Au3PdHf2 (P4mm) | GGA-PBEsol | density of states within about 0.4 eV of the Fermi level 0.317 states/eV per atom
WV2HfN2 (P4mm), P_{N} center (next to 4 Hf, 1 V and 1 W), 12.5% P-doped | GGA-PBEsol | density of states within about 0.4 eV of the Fermi level 0.575 states/eV per atom
Si3CGe2 (P3m1), As_{Ge} center (site 1 of 2), sublattice concentration 1/8 | r²SCAN+rVV10 | density of states within about 0.4 eV of the Fermi level 0.118 states/eV per atom
Al3Ru4Ti (I4/mmm), Vac_{Al}^× center (site 1 of 2), calculated in a cell of 32 atoms | GGA-PBEsol | density of states within about 0.4 eV of the Fermi level 0.799 states/eV per atom
PdCo4Se8 (I-4m2), Fe_{Co} center, sublattice concentration 1/8 | GGA-PBEsol | density of states within about 0.4 eV of the Fermi level 0.579 states/eV per atom | spin polarisation near the Fermi level -4.79 % | net spin moment of the cell 0.908 μB | largest spin moment on one atom 1.184 μB
La4GaSb (C2/c) | BLYP | density of states within about 0.4 eV of the Fermi level 1.332 states/eV per atom
In2Ti5Sb (I4/mmm), Sb_{Ti}^× center (next to 4 Sb and 8 Ti), calculated in a cell of 32 atoms | HSE | density of states within about 0.4 eV of the Fermi level 0.485 states/eV per atom
Ga2Al3N3P2 (R3m), Mg substituting for Al (next to 1 N), 1 in 12 | r²SCAN+D3(BJ)-ATM | density of states within about 0.4 eV of the Fermi level 0.085 states/eV per atom
AlGa6La (P4/mmm) | r²SCAN+rVV10 | density of states within about 0.4 eV of the Fermi level 0.317 states/eV per atom
GaRu4Y5 (P4/mmm), Vac_{Y}^× center (8-fold site), calculated in a cell of 40 atoms | r²SCAN+SOC | density of states within about 0.4 eV of the Fermi level 0.775 states/eV per atom
AlFeGe (P4_2/mmc) | HISS | density of states within about 0.4 eV of the Fermi level 0.352 states/eV per atom
Ti3Ta5C8 (R3m), Nb_{Ta} center (site 3 of 5), 20% Nb-doped | r²SCAN | density of states within about 0.4 eV of the Fermi level 0.282 states/eV per atom
YLa4Mg3 (P4/mmm), Lu_{Y} center, sublattice concentration 1/4 | r²SCAN | density of states within about 0.4 eV of the Fermi level 1.145 states/eV per atom
Pt3NiTa4Si4 (P-43m) | GGA-PBEsol | density of states within about 0.4 eV of the Fermi level 0.866 states/eV per atom
Al4CuNiCo2 (Pmm2), Ir_{Co} center (site 1 of 2), sublattice concentration 1/8 | r²SCAN | density of states within about 0.4 eV of the Fermi level 0.365 states/eV per atom
rock-salt ScN (Fm-3m), Re substituting for Sc, 12.5% Re | LDA (VWN) | density of states within about 0.4 eV of the Fermi level 0.258 states/eV per atom